First-principles data

Compound; Method; Remark; Result
gas-phase oxidative addition WCp2 + H2O → WHCp2(OH); PW6B95-D3(BJ)//ωB97X-D3(BJ); "the same calculation in ωB97M-V missed its lab check on transition metals' reaction enthalpies; strong spin-orbit coupling is left out"; ΔHr(T = 298 K) -146.5 kJ/mol
the gas-phase reaction CH2CHOH → CH2CO + H2; ωB97M(2)//PBE0-D3(BJ); not checked against measurements; ΔHr(T = 298 K) 72.0 kJ/mol
the gas-phase reaction TiCp(OMe)3 + NH3 → Ti(NH2)(OMe)3 + CpH; PBE0-D3(BJ); not checked against measurements; "298 K reaction enthalpy 65.8 kJ/mol; entropy change of the reaction at 298 K and 1 bar 48 J/(mol K)"
the gas-phase reaction MgMe2 + NH3 → MgMe(NH2) + CH4; r2SCAN-D4//PBE0-D3(BJ); not checked against measurements; 298 K reaction enthalpy -77.7 kJ/mol